| crystal | case | functional | remark | result |
|---|---|---|---|---|
| amorphous In-Ga-Zn oxide (In:Ga:Zn = 1:3:2) | O atom (bonded to 2 Ga and 1 Zn at 1.88 to 1.98 Å), defect-free, quenched sample 3 | r2SCAN with semicore states | such values missed their lab check; a learned potential made the glass | ¹⁷O quadrupole coupling constant (C_Q) 3.83 MHz |
| a-InZnO (In:Zn = 1:1) | O atom (bonded to 2 In and 2 Zn; 3.42 Å from the defect) at interstitial H (charge +1; as a hydroxyl; nearest metals Zn at 2.2 Å, Zn at 2.4 Å, Zn at 2.5 Å, In at 2.6 Å and In at 2.7 Å) | DFT (r2SCAN) | such values missed their lab check; a learned potential made the glass; includes a lasting rearrangement of the glass | ¹⁷O quadrupole coupling constant (C_Q) -2.28 MHz; asymmetry parameter η of the electric field gradient tensor 0.61 |
| amorphous mixed oxide of indium, gallium and zinc in the atomic proportions 4:2:3 | O atom (bonded to 2 In and 2 Zn; 2.72 Å from the defect) at interstitial H (charge +1; as a hydroxyl; nearest metals Zn at 2.3 Å, Zn at 2.4 Å, Zn at 2.4 Å, In at 2.5 Å and Ga at 3.0 Å) | HSE06 on r2SCAN geometries | such values missed their lab check; a learned potential made the glass; the sign means little, as η is near 1 | ¹⁷O quadrupole coupling constant (C_Q) 1.69 MHz |
| amorphous mixed oxide of indium, gallium and zinc in the atomic proportions 2:2:1 | O atom (bonded to 3 In and 1 Ga; to 2 In and 1 Ga without the defect; 2.92 Å from the defect) at interstitial H (charge -1; as a hydroxyl; nearest metals In at 2.6 Å, In at 2.6 Å, In at 2.7 Å, Ga at 2.8 Å and In at 2.8 Å) | DFT (r2SCAN) | such values missed their lab check; a learned potential made the glass; it may ionize in a larger cell; metals trap two of the electrons, and in HSE06 such forms are almost never as stable as charge +1 | ¹⁷O quadrupole coupling constant (C_Q) -2.94 MHz; asymmetry parameter η of the electric field gradient tensor 0.41 |
| amorphous In-Ga oxide (In:Ga = 3:1) | O atom (bonded to 4 In; 3.67 Å from the defect) at an O vacancy (charge 0; the missing O was bonded to 3 In; nearest metals In at 1.7 Å, In at 2.0 Å, In at 2.1 Å, In at 3.7 Å and In at 3.7 Å) | HSE06 on r2SCAN geometries | such values missed their lab check; a learned potential made the glass; the structure isn't a minimum in HSE06; it may ionize in a larger cell | ¹⁷O quadrupole coupling constant (C_Q) -2.36 MHz |
| a-InGaO (In:Ga = 2:1) | O atom (bonded to 1 In and 2 Ga; 2.46 Å from the defect) at interstitial H (charge -1; as H on metal; nearest metals Ga at 1.8 Å, In at 1.8 Å, In at 2.9 Å, Ga at 3.0 Å and Ga at 3.3 Å) | LAK on r2SCAN geometries | such values missed their lab check; a learned potential made the glass; usually not the lowest form at this charge | ¹⁷O quadrupole coupling constant (C_Q) 2.34 MHz |
| a-GaZnO (Ga:Zn = 5:1) | O atom (bonded to 2 Ga and 1 Zn at 1.84 to 1.96 Å), defect-free, quenched sample 2 | r2SCAN with semicore states | such values missed their lab check; a learned potential made the glass | ¹⁷O quadrupole coupling constant (C_Q) 5.01 MHz |
| amorphous mixed oxide of indium, gallium and zinc in the atomic proportions 1:3:6 | O atom (of a hydroxyl; neighbours Ga at 1.98 Å (which has 4 O), Zn at 2.07 Å (5 O), Zn at 2.10 Å (4 O); H at 0.975 Å; 0.97 Å from the defect) at interstitial H (charge -1; as a hydroxyl; nearest metals Ga at 2.4 Å, Zn at 2.5 Å, Zn at 2.6 Å, Zn at 2.7 Å and Ga at 2.9 Å) | LAK on r2SCAN geometries | such values missed their lab check; a learned potential made the glass; metals trap two of the electrons, and in HSE06 such forms are almost never as stable as charge +1; includes a lasting rearrangement of the glass | ¹⁷O quadrupole coupling constant (C_Q) -5.96 MHz; asymmetry parameter η of the electric field gradient tensor 0.06 |